trigonal V2Ga4O9 in P-3c1, trigonal by r2SCAN+U → free path beyond which half of the heat is carried at 300 K by the Boltzmann equation in r2SCAN+U 22.0 nm, share of the heat-carrying phonons' scattering that is by four-phonon collisions at 300 K by the Boltzmann equation in r2SCAN+U 5.1 %
AgHg2SbF6 in P-31m by r2SCAN+rVV10 → net magnetic moment 0.00 μB per atom
orthorhombic VTaO5 in Pnma, orthorhombic by r2SCAN+rVV10 → bulk modulus 118 GPa
ThCu2As2 in Pnma, (100) surface by r2SCAN → surface energy 1.10 J/m²